Simulation summary

orthorhombic In$_4$AsSb$_3$ (space group Pmm2) was studied in r²SCAN, where its ρ equals 5.575 g/cm³, its average distance from each atom to its closest neighbor equals 2.748 Å, its cell parameter a equals 4.559 Å, its b equals 9.137 Å, its length of lattice vector c equals 6.432 Å and its average distance from the In site to its 4 nearest neighbors equals 2.793 Å.